| Formula | Symmetry | Theory | Result |
|---|---|---|---|
| BeSiAsP | Cc, No. 9 | r2SCAN | shortest Be–P distance 2.18 Å; shortest Be–As distance 2.25 Å; shortest Si–P distance 2.26 Å |
| Ba4RhSe | C2/m, No. 12 | r2SCAN+rVV10 | shortest Ba–Rh distance 2.99 Å; shortest Ba–Se distance 3.24 Å |
| Ca4Se3 | R-3m, No. 166 | r2SCAN+rVV10 | shortest Ca–Se distance 2.94 Å |
| Bi5Ti2O12 | C2/m, No. 12 | r2SCAN | shortest Ti–O distance 1.93 Å; shortest Bi–O distance 2.25 Å |
| TaSeS | P3m1 | r2SCAN+rVV10 | shortest Ta–S distance 2.47 Å; shortest Ta–Se distance 2.59 Å |
| AuGaI2Br2 | P1, No. 1 | r2SCAN+rVV10 | shortest Ga–Br distance 2.32 Å; shortest Au–I distance 2.57 Å |
| BaCaNi | C2/m, No. 12 | r2SCAN+rVV10 | first-neighbor distance r(Ni–Ni) 2.36 Å; shortest Ca–Ni distance 2.93 Å; shortest Ba–Ni distance 3.06 Å |
| Cu2HgGeTe3S | Cm, No. 8 | r2SCAN+rVV10 | shortest Cu–S distance 2.26 Å; shortest Ge–S distance 2.29 Å; shortest Cu–Te distance 2.55 Å; shortest Hg–S distance 2.66 Å |
| GeAs2Te4 | R-3m | r2SCAN+rVV10 | shortest As–Te distance 2.83 Å; shortest Ge–Te distance 2.93 Å |
| ScSiSe3 | R-3, No. 148 | r2SCAN+rVV10 | first-neighbor distance r(Si–Si) 2.25 Å; shortest Si–Se distance 2.29 Å; shortest Sc–Se distance 2.74 Å |
| RbSb2Po4 | P-1, No. 2 | r2SCAN+rVV10 | shortest Sb–Po distance 2.92 Å; shortest Rb–Po distance 3.72 Å |
| BaMn2O(PO4)2 | C2, No. 5 | r2SCAN+U | shortest P–O distance 1.51 Å; shortest Mn–O distance 1.81 Å; shortest Ba–O distance 2.74 Å |
| YPtP | P-6m2, No. 187 | r2SCAN | shortest Pt–P distance 2.37 Å; shortest Y–P distance 3.07 Å |
| La4As2O3S6 | Iba2, No. 45 | r2SCAN | shortest As–S distance 2.24 Å; shortest La–O distance 2.32 Å |
| TeOF2 | P21 | r2SCAN+rVV10 | shortest Te–O distance 1.92 Å; shortest Te–F distance 1.93 Å |
| Ta2S | P4/nmm | r2SCAN+rVV10 | shortest Ta–S distance 2.53 Å |
| ZrNiSb | Pnma, No. 62 | r2SCAN | shortest Ni–Sb distance 2.50 Å; shortest Zr–Ni distance 2.92 Å |
| Co2FeAl | Fm-3m | r2SCAN | shortest Co–Al distance 2.45 Å; shortest Co–Fe distance 2.45 Å |
| Pu4Fe3Al16 | P4/mmm | r2SCAN | shortest Fe–Al distance 2.36 Å; first-neighbor distance r(Al–Al) 2.66 Å; shortest Pu–Al distance 3.01 Å |
| SrScP | P4/nmm, No. 129 | r2SCAN+rVV10 | shortest Sc–P distance 2.66 Å; shortest Sr–P distance 3.28 Å |
| Ti3GaC2 | P63/mmc | r2SCAN | shortest Ti–C distance 2.07 Å; shortest Ti–Ga distance 2.83 Å |
| YCBr | C2/m | r2SCAN+rVV10 | first-neighbor distance r(C–C) 1.33 Å; shortest Y–C distance 2.32 Å; shortest Y–Br distance 2.87 Å |
| Sc6SeS5 | C2/m, No. 12 | r2SCAN | shortest Sc–S distance 2.53 Å; shortest Sc–Se distance 2.73 Å |
| TlUO3Cl | P21/m, No. 11 | r2SCAN+rVV10 | shortest U–O distance 1.82 Å; shortest Tl–O distance 2.81 Å; shortest O–Cl distance 2.94 Å |
| monoclinic MnSb2S4 | C2/m, No. 12 | r2SCAN+rVV10 | shortest Sb–S distance 2.48 Å; shortest Mn–S distance 2.49 Å |
| AsS2 | P21, No. 4 | r2SCAN+rVV10 | first-neighbor distance r(S–S) 2.05 Å; shortest As–S distance 2.24 Å |
| Tl4ThS4 | C2/m, No. 12 | r2SCAN+rVV10 | shortest Th–S distance 2.76 Å; shortest Tl–S distance 2.91 Å |
| pyrochlore Y2Mn2O7 | - | r2SCAN+U | shortest Mn–O distance 1.92 Å; shortest Y–O distance 2.15 Å |
| Ba4PdAg | C2/c | r2SCAN+rVV10 | shortest Ba–Pd distance 3.11 Å; shortest Ba–Ag distance 3.26 Å |
| Sc4Se3S2 | C2/m, No. 12 | r2SCAN | shortest Sc–S distance 2.51 Å; shortest Sc–Se distance 2.71 Å |
| MnSnS4 | P2/m, No. 10 | r2SCAN+rVV10 | shortest Mn–S distance 2.38 Å; shortest Sn–S distance 2.53 Å |
| MgHg4Se5 | I-4m2, No. 119 | r2SCAN+rVV10 | shortest Mg–Se distance 2.57 Å; shortest Hg–Se distance 2.66 Å |